Calculated properties

When Mg2HgZn2Te5 [R3m] is calculated with PET-OMat-S (machine-learned potential), the bulk modulus is 37 GPa.

We ran r²SCAN+D3(BJ)+SOC on tetragonal cesium silver iodide CsAgI₂ [P4/nmm] and found that its formation energy is -1.20 eV/atom.

When Ru2C [Pnnm] (on the lattice of Co2C) is calculated with r2SCAN, the lowest optical phonon at the zone centre (negative if imaginary) is 163.3 cm⁻¹.

We ran AM05 on CaPtSi2 [P63/mmc] (remark: doubtful: the average over energy may be far from the value at the Fermi level itself, and can even change the other way) and found that its density of states within about 0.2 eV of the Fermi level is 0.363 states/eV per atom.